Computed values

Task: estimate the DFT-LDA result for HfWB2 (Amm2).
Answer: heat of formation -0.72 eV/atom

Q: What does HSEsol give for a 2D form of ordered W0.5Mo0.5O3 (remark: doubtful)?
A: The electron affinity χ is 8.74 eV.

Task: estimate the MACE-MPA-0 (machine-learned potential) result for CoAgSi2 (Pmn21) (remark: without LO-TO splitting).
Answer: ω_max(Γ) 346 cm^-1

Task: estimate the vdW-DF-cx result for rhombohedral perovskite RbGeI3 (biaxially strained by +1.5% in the (10-10) plane).
Answer: mean biaxial stress (tension positive) 0.394 GPa

Q: What does PBE+D3(BJ) give for WSeTe (R3m)?
A: The D_calc is 9.793 g/cm3, the average nearest-neighbor distance is 2.603 angstrom, the cell parameter a is 3.395 angstrom, the unit-cell edge length c is 19.90 angstrom and the mean bond length between the W site and its 6 nearest neighbours is 2.631 angstrom.

Q: What does DFT-LDA give for spinel Si3N4 (biaxially strained by +1.6% in the (001) plane)?
A: The calculated VBM–CBM gap is 2.95 eV.
Experiment gives unstrained Si3N4 (γ, spinel, Fd-3m) a band gap of 5.05 eV.

Q: What does B3LYP give for rutile TiO2 (P42/mnm)?
A: The calculated VBM–CBM gap is 3.64 eV.
In experiments on it, the band gap is 3.05 eV (rutile, 298 K).

Task: estimate the TASK result for ordered Mg1.5Cd1.5Sb2 (P-42m).
Answer: calculated VBM–CBM gap 0.34 eV

Q: What does r2SCAN meta-GGA give for BaPbZr2O6 (Pmm2)?
A: The average electron effective mass is 0.69 m_0.

Task: estimate the MACE-MPA-0 (machine-learned potential) result for SrPbHf2O6 (Pmm2).
Answer: isotropic shear modulus μ (Hill approximation) 69.58 GPa, E_VRH 180.6 GPa, Poisson's ratio from the Hill-averaged bulk and shear moduli 0.297, speed of sound (longitudinal, polycrystalline) 5.297 km s⁻¹, speed of sound (shear waves, polycrystal) 2.844 km s⁻¹ and Debye temperature from elastic wave velocities 388.3 K

Q: What does DFT (PBEsol) give for Mo2Rh3 (P-3m1) (at 5 GPa)?
A: The calculated VBM–CBM gap is 0.00 eV.

Q: What does DFT (PBE) give for CrPAs (C2/m) (+1.5% shear strain between [010] and [001])?
A: The DOS within ~0.2 eV of E_F is 0.309 states/eV per atom, the E_strained − E_unstrained is 0.797 meV atom⁻¹ and the shear stress is 1.234 GPa.

Task: estimate the r2SCAN meta-GGA result for GaAlO3 (R-3).
Answer: heat of formation -2.69 eV/atom

Task: estimate the DFT (PBEsol) result for GeSnO4 (P63mc) (on the lattice of GeTiO4) (remark: doubtful).
Answer: direction-averaged hole mass m_h (harmonic mean) 2.887 m_0

Task: estimate the r2SCAN meta-GGA result for a 2D form of HfMoS4 (+1.5% equibiaxial in-plane strain).
Answer: ionization energy 6.37 eV

Q: What does DFT-LDA give for ordered SnS0.75Se1.25 (Cm) (biaxially strained by -1% in the (100) plane)?
A: The E_strained − E_unstrained is 1.970 meV atom⁻¹ and the mean biaxial stress (tension positive) is -1.357 GPa.

Q: What does SevenNet-0 (machine-learned potential) give for Ru2SbS (Pmm2) (remark: doubtful: it relaxed to a cell whose proportions differ from the given one's by over 8%)?
A: The heat of formation is -0.09 eV/atom.

Task: estimate the DFT (PBEsol) result for In3GaO6 (R3) (-1.5% biaxial strain in the (0001) plane) (remark: doubtful).
Answer: direction-averaged hole mass m_h (harmonic mean) 1.505 m_0

Task: estimate the r2SCAN meta-GGA result for Rb2AgInCl6 double perovskite (Fm-3m) (-1.5% biaxial strain parallel to (001), zero out-of-plane strain).
Answer: calculated VBM–CBM gap 1.43 eV

Q: What does DFT (PBE) give for LaPd2 (P6/mmm) (biaxially strained by -2% in the (0001) plane) (remark: doubtful)?
A: The E_strained − E_unstrained is 11.61 meV atom⁻¹.

Q: What does rev-vdW-DF2 give for Ti2TaMoSe8 (Pmm2) (biaxially strained by +1.2% in the (010) plane)?
A: The cell parameter a is 3.467 angstrom, the lattice parameter b is 12.63 angstrom, the unit-cell edge length c is 6.014 angstrom, the D_calc is 6.333 g/cm3, the average nearest-neighbor distance is 2.576 angstrom and the min. Se–1NN distance is 2.573 angstrom.

Task: estimate the MACE-MPA-0 (machine-learned potential) result for Na3Cu5O4 (Cm).
Answer: V/N 14.4 A^3/atom

Q: What does DFT (PBE) give for KFeCr2O8 (C2/m)?
A: The total magnetic moment per atom is 0.42 μB per atom.

Task: estimate the vdW-DF result for a 2D form of ordered W0.5Mo0.5S2.
Answer: electron affinity χ 4.36 eV